Calculated properties

InAl6P4As3 [No. 160], neutral antisite As on the Al sublattice (As_Al) (site 3 of 6), 42-atom supercell, referenced to the pure elements by r2SCAN+rVV10 → formation energy E_f 2.9 eV
Pd2Au3AgIn3 [No. 189], neutral antisite In on the Au sublattice (In_Au), 27-atom supercell, referenced to the pure elements by HSE06 (remark: doubtful: it includes the strain energy of another functional's geometry) → formation energy E_f -0.2 eV
Ag5Zn2Ga4 [P-1], neutral Ag vacancy (site 2 of 3), 33-atom cell, from the pure elements by PET-OMat-S (machine-learned potential) → formation energy E_f 0.4 eV
Y8Sb3PTe4 [No. 166], neutral Te vacancy (V_Te) (site 1 of 2), 32-atom supercell, referenced to the pure elements by r2SCAN+D3(BJ)+SOC (remark: doubtful: it includes the strain energy of another functional's geometry) → formation energy E_f 4.4 eV
Sn3Ge4SeTe6 [Cm], neutral Ge vacancy (site 1 of 4), 42-atom cell, from the pure elements by HSE06 (remark: doubtful: it includes the strain energy of another functional's geometry) → formation energy E_f -0.1 eV
CsRbIn2O2 [Cm], neutral In vacancy (site 2 of 2), 36-atom cell, from the pure elements by SevenNet-l3i5 (machine-learned potential) → formation energy E_f 0.5 eV
Ca3La2 [No. 166], neutral interstitial H (H_i), Ca-rich case, periodic cell with 35 atoms by TM (remark: doubtful: it includes the strain energy of another functional's geometry) → formation energy E_f -0.8 eV
VW3CN3 [No. 156], neutral W vacancy (Vac_W) (site 1 of 3), 32-atom supercell, referenced to the pure elements by HSE06 (remark: doubtful: it includes the strain energy of another functional's geometry) → formation energy E_f 2.2 eV
RuAl12 [Im-3], neutral Al vacancy, 26-atom cell, Al-rich by MS-PBEl (remark: doubtful: it includes the strain energy of another functional's geometry) → formation energy E_f 1.0 eV
Pb5Sn3SSe7 [No. 6], neutral interstitial Sn (Sn_i), 32-atom supercell, referenced to the pure elements by TM (remark: doubtful: it includes the strain energy of another functional's geometry) → formation energy E_f 1.7 eV
La2AgAl7 [No. 99], neutral Al vacancy (V_Al) (site 4 of 5), 40-atom supercell, referenced to the pure elements by PBEsol → formation energy E_f 1.1 eV
GaAl3N3Sb, neutral Sb vacancy (V_Sb) in a sheet, 32-atom supercell, referenced to the pure elements by r2SCAN → formation energy E_f 0.1 eV
Tl2ZnI4 [No. 4], neutral Zn vacancy (V_Zn), 28-atom supercell, referenced to the pure elements by r2SCAN → formation energy E_f 3.3 eV
InGa6AlN8 [P-4m2], neutral In-on-Ga antisite (site 1 of 2), 32-atom cell, from the pure elements by PBEsol → formation energy E_f 1.5 eV
Zr10Ga3Bi3 [No. 189], neutral Ga vacancy (V_Ga), 32-atom supercell, referenced to the pure elements by r2SCAN → formation energy E_f 3.8 eV
RuCuAl6 [P2/m], neutral Ru vacancy, 32-atom cell, from the pure elements by PET-OMAD-S (machine-learned potential) → formation energy E_f 1.9 eV